Calculated properties

At the LDA level, MnO (manganese oxide) [R3m] shows a largest atomic spin magnetic moment of 3.834 Bohr magnetons. Measurements on MnO (rock-salt, Fm-3m) find an ordered moment of 4.7 μB (for Mn).